Calculated properties

GaN(0001), with three F for every four top Ga atoms, reaction Ga* + F* + HCl(g) → GaCl* + HF(g) at a top Ga atom (originally bonded to 3 N and 3 F), 1.40 nm² slab cell by HSE06-D3(BJ)//r²SCAN+rVV10 (remark: not checked against measurements; the polar slab has an unscreened field) → ligand uptake energy (negative = exothermic) -0.64 eV
gas-phase dissociative electron attachment e⁻ + SiMe3(NiPr2) → SiMe2(NiPr2)⁻ + CH3 by r²SCAN-D4//ωB97X-D3(BJ) (remark: not checked against measurements) → thermodynamic threshold (T = 0 K) 2.73 eV
gas-phase dissociative ionization e⁻ + PH(NHMe)2 → P(NHMe)2⁺ + H + 2 e⁻ by B2GP-PLYP-D3(BJ)//ωB97X-D3(BJ) (remark: not checked against measurements) → thermodynamic threshold (T = 0 K) 8.69 eV
tetragonal LuAu₂ in I4/mmm, No. 139, geometry optimized at the r²SCAN level by r2SCAN → (ρ₀λ)_a, constant mean free path 16.4 ×10⁻¹⁶ Ω m², product of bulk resistivity and electron mean free path for current along c, with constant mean free path 13.9 ×10⁻¹⁶ Ω m², resistivity scaling figure of merit ρλ (constant-λ approximation, from orientation-averaged σ) 15.5 ×10⁻¹⁶ Ω m²
amorphous Ga-Zn oxide (Ga:Zn = 1:2), O atom (bonded to 4 Zn at 1.94 to 2.00 Å) (the lower in coupling of 2 such), defect-free, quenched sample 2 by LAK on r²SCAN geometries (remark: such values missed their lab check; a learned potential made the glass) → ¹⁷O quadrupole coupling constant (C_Q) -2.15 MHz
SiO2 on Si0.75Ge0.25(001) strained to Si, Si atom (bonded to 4 O at 1.62 to 1.63 Å; 4.1 Å into the amorphous SiO2 from the interface) in a stack by r²SCAN ΔSCF on HSE06 geometries (remark: atoms' shifts narrowly missed their lab check; one small model of the interface; the alloy is an ordered stand-in; the frozen core made Si's shifts 12% too large in test molecules; includes this model's interface dipole) → Si 2p chemical shift from the average binding energy in the bulk-like region of the Si₀.₇₅Ge₀.₂₅ 4.52 eV
elementary step Mo(NH)Br₂* + H* → Mo(NH)Br* + HBr* on β-Mo₂N(001) with mixed Mo/N termination by RPBE//rev-vdW-DF2 (remark: close to its periodic image, so may depend on the cell's size; probably too high; no saddle, and the path may rise further) → top of the proposed energy profile, referenced to the individually adsorbed reactants 2.09 eV
hydroxylated monoclinic HfO₂(1̄11) surface with terminal and bridging OH densities of 2.3 and 2.3 nm⁻², respectively, reaction O-H* + Ti(OiPr)4 → O-Ti(OiPr)3* + iPrOH (first ligand exchange), in-plane supercell area 1.31 nm² by ωB97M-V//r²SCAN+rVV10 (remark: r2SCAN+rVV10 missed its lab check on barriers; includes a rearrangement after desorption) → ΔE‡_overall, largest rise from any state to a subsequent one, desorption step included 0.81 eV